Simulation summary

crystal; case; functional; Rh–N(ring) bond length [angstrom]; Rh–O(hydroxide) bond distance [angstrom]; shortest bond distance between rhodium and an aqua ligand [angstrom]; longest Rh–OH2 bond length [angstrom]
aqueous [Rh(C3H4N2)(OH)(H2O)4]²⁺; "octahedral, singlet, ligand bound by 1 ring N, protonated at ring N; ligand, in any protonation state: pyrazole"; B3LYP-D4/C-PCM with no outer waters; 1.995; 1.974; 2.051; 2.131